Calculated properties

Q: What does HSE06 ΔSCF on r²SCAN+rVV10 geometries give for a surface Ti atom (bonded to 5 O, and to O of the adsorbate; 1.0 Å below the adsorbate-free surface's top heavy atom) beside the adsorbed product of the step H2O → OH* + H* (H2O dissociates at a bond to H) on bare rutile TiO2(110) (coverage 0.87 per nm²) (remark: its calibration, in a metal, may not carry over; the product may have lower forms; less sure, as electrons probably drifted into a level that the hole pulls down; less sure for a transition metal in a compound)?
A: The EB(Ti 2p3/2) (adsorbate-free surface E_vac = 0, calibrated to one experimental line) is 464.36 eV.

Task: estimate the PBEsol ΔSCF on r²SCAN+rVV10 geometries result for a surface Ti atom (bonded to 5 N, and to Si of the adsorbate; 0.1 Å below the adsorbate-free surface's top heavy atom) beside reacted SiMeCl3 (split into CH3Cl2Si (on Ti) and Cl (on Ti)) on clean (100) surface of TiN (coverage 0.86 per nm²) (remark: its lab check passed, but had no case like this; its calibration, in a metal, may not carry over; other products may be lower).
Answer: binding energy of the Ti 2p3/2 photoemission line (zero at the Fermi level, calibrated using one measured line) 454.73 eV